According to r²SCAN, interstitial H in amorphous In-W-Zn-O with an In:W:Zn atomic ratio of 3:1:2 (sample #2 (155 atoms), Fermi level at the CBM, relative to ½H₂) (remark: a learned potential made the glass; the activation energy is too high, to judge by measurements on In-Ga-Zn oxides) has a lowest formation energy plus long-range migration barrier (charge +1) of 0.43 eV.
According to HSE06 (relaxed in HSE06), interstitial H in amorphous In-Si oxide (In:Si = 14:1) (152-atom sample no. 3, Fermi level at the conduction band minimum, against ½H2) (remark: a learned potential made the glass; the activation energy is too high, to judge by measurements on In-Ga-Zn oxides) has a lowest formation energy plus long-range migration barrier (charge +1) of -0.30 eV.
According to DD-PBE0, interstitial H in amorphous InGaZnO4 of low density (4.75 g/cm³) (168-atom sample no. 8, Fermi level at the conduction band minimum, against ½H2) (remark: a learned potential made the glass; the activation energy is too high, to judge by measurements) has a lowest formation energy plus long-range migration barrier (charge +1) of 1.08 eV.
According to HISS, interstitial H in amorphous Ga-Zn oxide (Ga:Zn = 1:1) (162-atom sample no. 5, Fermi level at the conduction band minimum, against ½H2) (remark: a learned potential made the glass; the activation energy is too high, to judge by measurements) has a lowest formation energy plus long-range migration barrier (charge +1) of 1.13 eV.
At the HSE06 level, interstitial H in amorphous In-Al-Zn oxide (In:Al:Zn = 3:1:2) (154-atom sample no. 2, Fermi level at the conduction band minimum, against ½H2) (remark: a learned potential made the glass; the activation energy is too high, to judge by measurements on In-Ga-Zn oxides) shows a lowest formation energy plus long-range migration barrier (charge +1) of 0.22 eV.
At the r²SCAN level, interstitial H in amorphous In-Ga-Zn oxide (In:Ga:Zn = 1:3:2) (168-atom sample no. 3, Fermi level at the conduction band minimum, against ½H2) (remark: a learned potential made the glass; the activation energy is too high, to judge by measurements) shows a lowest formation energy plus long-range migration barrier (charge +1) of 0.30 eV.